First-principles data

MACE-MPA-0+D3(BJ) (machine-learned potential) predicts that MgSn5O6 [Pm, No. 6] has a G_Hill of 20.13 GPa, a Hill-averaged Young's modulus of 53.15 GPa and a polycrystalline Poisson's ratio ν (Hill average) of 0.320.
PET-MAD-S 1.6 (machine-learned potential) predicts that Ir3TeSe5 [Cm, No. 8] has a G_Hill of 47.34 GPa, a Hill-averaged Young's modulus of 121.3 GPa, a highest zone-center phonon frequency of the computed cell of 243.0 cm^-1, a ΔH_mix relative to IrTe2 (C2/m) and IrSe2 (C2/m) of -3.351 meV per atom, a polycrystalline Poisson's ratio ν (Hill average) of 0.281 and a speed of sound (longitudinal, polycrystalline) of 3.971 km s⁻¹.
MACE-MPA-0 (machine-learned potential) gives GaBAsN [Cm, No. 8] a G_Hill of 38.85 GPa, a Hill-averaged Young's modulus of 102.4 GPa, a highest zone-center phonon frequency of the computed cell of 638.1 cm^-1, a ΔH_mix relative to GaBN2 (P3m1) and GaBAs2 (P3m1) of 73.92 meV per atom, a polycrystalline Poisson's ratio ν (Hill average) of 0.317 and a speed of sound (longitudinal, polycrystalline) of 5.256 km s⁻¹.
PET-OMat-S (machine-learned potential) predicts that CdPb2Hg3S3Se3 [P31m, No. 157] has a G_Hill of 5.84 GPa, a Hill-averaged Young's modulus of 16.69 GPa and a highest zone-center phonon frequency of the computed cell of 257.7 cm^-1.